Computed values

When orthorhombic CaZrO3 in Pnma is calculated with r²SCAN, of the electrons alone, at long wavelengths, the refractive index is 2.065 and the birefringence is 0.020. As measured, it has a refractive index of 2.05 (orthorhombic perovskite, at 589 nm, least principal value).

When GdBiO3 in R-3, #148 is calculated with HSE06, on the structure from r²SCAN, of the electrons alone, at long wavelengths, the refractive index is 2.171 and the birefringence is 0.072.

When inverse perovskite Sr3GeO in Pnma, #62 is calculated with r²SCAN, of the electrons alone, at long wavelengths, the refractive index is 3.351 and the birefringence is 0.014.

When PbB4O7 (lead tetraborate) in Pmn2_1, #31 is calculated with r²SCAN, of the electrons alone, at long wavelengths, the refractive index is 1.923 and the birefringence is 0.008. Experiment gives it a refractive index of 1.915 (at 589 nm, lower of two listed indices).